Calculated properties

Q: What does DLPNO-CCSD(T)/CBS//B3LYP-D4 plus ωB97M-V/SMD solvation with no outer waters and a literature proton hydration energy give for the ionization of [Au(C₂HO₄)(H₂O)] in water to its conjugate base [Au(C₂O₄)(H₂O)]⁻ and H⁺ (ligand, in any protonation state: oxalate) (remark: the same calculation in ωB97M-V/SMD missed its lab check; the method's mean absolute error on like measurements is 4.4 log units)?
A: The pK_a at 25 °C is 4.4.

Q: What does PBE0-D3(BJ)/SMD//B3LYP-D4 with 12 explicit outer waters give for the loss of H⁺ and H₂O from the neutral complex [Zr(C₄H₃O₆)(OH)(H₂O)₄] to form [Zr(C₄H₃O₆)(OH)₂(H₂O)₂]⁻ in water (ligand, in any protonation state: L-tartrate) (remark: the same calculation in ωB97M-V/SMD missed its lab check; the method's mean absolute error on like measurements is 2.2 log units)?
A: The pK_a at 25 °C is 1.3.

Task: estimate the ωB97M-V/SMD//B3LYP-D4 with no outer waters and a literature proton hydration energy result for the aqueous protolytic equilibrium [Pt(C₂H₃N₃)(H₂O)₃]²⁺ ⇄ [Pt(C₂H₃N₃)(OH)(H₂O)₂]⁺ + H⁺ (ligand, in any protonation state: 1,2,4-triazole) (remark: this method missed its lab check; the method's mean absolute error on like measurements is 4.1 log units).
Answer: pK_a at 25 °C -2.0 and standard Gibbs free energy change for the reaction at 25 °C -11.6 kJ/mol

Q: What does PBE0-D3(BJ)/SMD//B3LYP-D4 with 12 explicit outer waters give for the aqueous equilibrium [Pt(C2HO4)(H2O)3]⁺ ⇌ [Pt(C2O4)(H2O)2] + H2O + H⁺ (ligand, in any protonation state: oxalate) (remark: the same calculation in ωB97M-V/SMD missed its lab check; the method's mean absolute error on like measurements is 2.2 log units)?
A: The pK_a at 25 °C is -5.2.

Task: estimate the ωB97M-V/C-PCM//B3LYP-D4 with no outer waters and a literature proton hydration energy result for the aqueous equilibrium [B(C2O4)(OH)(H2O)] ⇌ [B(C2O4)(OH)2]⁻ + H⁺ (ligand, in any protonation state: oxalate) (remark: the same calculation in ωB97M-V/SMD missed its lab check).
Answer: pK_a at 25 °C -9.1

Q: What does ωB97M-V/SMD//B3LYP-D4 with 12 explicit outer waters give for the reaction [Ca(C₅H₇O₂)(H₂O)₅]⁺ ⇌ [Ca(C₅H₇O₂)(OH)(H₂O)₃] + H₂O + H⁺ in aqueous solution (ligand, in any protonation state: acetylacetonate) (remark: this method missed its lab check; the method's mean absolute error on like measurements is 1.6 log units)?
A: The pK_a at 25 °C is 13.6 and the standard Gibbs free energy change for the reaction at 25 °C is 77.5 kJ/mol.

Task: estimate the ωB97M-V/SMD//B3LYP-D4 with no outer waters and a literature proton hydration energy result for the aqueous equilibrium [WO2(C3H3O4)2(H2O)] ⇌ [WO2(C3H3O4)2(OH)]⁻ + H⁺ (ligand, in any protonation state: malonate) (remark: this method missed its lab check; the method's mean absolute error on like measurements is 4.1 log units).
Answer: pK_a at 25 °C -6.6 and standard Gibbs free energy change for the reaction at 25 °C -37.4 kJ/mol

Q: What does ωB97M-V/SMD//B3LYP-D4 with 12 explicit outer waters give for Bi(C₄H₄O₆)(H₂O)₅+ = Bi(C₄H₃O₆)(H₂O)₃ + 2 H₂O + H+ (aqueous) (ligand, in any protonation state: L-tartrate) (remark: this method missed its lab check; the method's mean absolute error on like measurements is 1.6 log units)?
A: The pK_a at 25 °C is 2.3 and the standard Gibbs free energy change for the reaction at 25 °C is 12.9 kJ/mol.

Q: What does ωB97M-V/SMD//B3LYP-D4 with 12 explicit outer waters plus a DLPNO-CCSD(T) correction found without them give for the aqueous protolytic equilibrium [Co(NO₃)(H₂O)₅]²⁺ ⇄ [Co(NO₃)(OH)(H₂O)₄]⁺ + H⁺ (ligand, in any protonation state: nitrate) (remark: the same calculation in ωB97M-V/SMD missed its lab check; the method's mean absolute error on like measurements is 1.9 log units)?
A: The pK_a at 25 °C is 3.2.

Q: What does ωB97M-V/SMD//B3LYP-D4 with no outer waters and a literature proton hydration energy give for the aqueous equilibrium [La(NH2OH)(H2O)7]³⁺ ⇌ [La(NH2OH)(OH)(H2O)6]²⁺ + H⁺ (ligand, in any protonation state: hydroxylamine) (remark: this method missed its lab check; the method's mean absolute error on like measurements is 4.1 log units)?
A: The pK_a at 25 °C is 7.1 and the standard Gibbs free energy change for the reaction at 25 °C is 40.5 kJ/mol.

Q: What does PBE0-D3(BJ)/SMD//B3LYP-D4 with no outer waters and a literature proton hydration energy give for the reaction [La(C₄H₄O₆)(H₂O)₇]⁺ ⇌ [La(C₄H₃O₆)(H₂O)₆] + H₂O + H⁺ in aqueous solution (ligand, in any protonation state: L-tartrate) (remark: the same calculation in ωB97M-V/SMD missed its lab check; the method's mean absolute error on like measurements is 4.1 log units)?
A: The pK_a at 25 °C is 11.8.

Task: estimate the r2SCAN-D4/SMD//B3LYP-D4 with no outer waters and a literature proton hydration energy result for the acid dissociation [Sn(C₆H₅O₂)(H₂O)₂]⁺ ⇌ [Sn(C₆H₄O₂)(H₂O)₂] + H⁺ in water (ligand, in any protonation state: catecholate) (remark: the same calculation in ωB97M-V/SMD missed its lab check; the method's mean absolute error on like measurements is 4.0 log units).
Answer: pK_a at 25 °C -1.3